DFT results

Calculations on the Fe_Mn defect (next to 6 Te and 1 Ti) in CrTiMn2Te6 (R3) (1 in 8) with r²SCAN yield a density of states N(E) averaged over approximately EF ± 0.4 eV of 0.487 states/eV per atom, a spin polarization near EF of 8.43 %, a total magnetic moment per cell of 11.18 μ_B and a maximum atom-resolved spin moment of 4.288 μ_B.

With SevenNet-l3i5 (machine-learned potential), we obtain for a neutral Ti vacancy in Ti2W2N3 (I4/mmm) (35-atom cell, from the pure elements) a defect formation energy of 2.3 eV.

With optPBE-vdW, we obtain for the Cl_S defect (site 7 of 7) in Pt2Sn2S7Se (Pm) (1 in 14) a total magnetic moment per cell of 1 μ_B and a maximum atom-resolved spin moment of 0.391 μ_B.

With HSE, we obtain for a neutral H interstitial in SnSTe (C2) (24-atom cell) a density of states N(E) averaged over approximately EF ± 0.4 eV of 0.147 states/eV per atom.

Calculations on the Al_Zn defect (site 2 of 3) in Zn3Cd2Mg3Se8 (Pm) (1 in 6) with HSE yield a calculated largest spacing between adjacent energy levels near the Fermi level of 2.029 eV and a calculated E_LUMO − E_HOMO of 0.000 eV.

Calculations on the As_S defect (2-fold site) in SrB2S4 (R-3) (1 in 24) with GGA-PBEsol yield a total magnetic moment per cell of 1 μ_B and a maximum atom-resolved spin moment of 0.193 μ_B.

With GGA-PBEsol, we obtain for Ni3ZnMg4O8 (P-6m2) (remark: doubtful) a ΔEf of -1.7 eV per atom.

With DFT-LDA, we obtain for Cd2MgSe3 (P3m1) a calculated bandgap of 0.8 eV.